Computed values

Compound, Space group, Functional, Result
PbCr2Se4, P2/m, DFT (r2SCAN), theoretical band gap 0.00 eV
Cs3Au3Bi2, R-3m, derived from strained cells' stresses (r²SCAN+rVV10), speed of longitudinal sound 1.9 km/s
Li4MgGa, P6/mmm, DFT (r2SCAN), least plasma energy over polarisations 4.88 eV; share of sunlight that a flat surface absorbs 30 %; plasmonic quality −ε1/ε2 at 633 nm 1.16; reflectance at 633 nm 72 %; transmittance of daylight through a film 10 nm thick 40 %; contrast of the reflectance between polarisations at 633 nm 4 points
Li2CuAl, Fm-3m, DFT (r2SCAN), volume 13.4 Å³/atom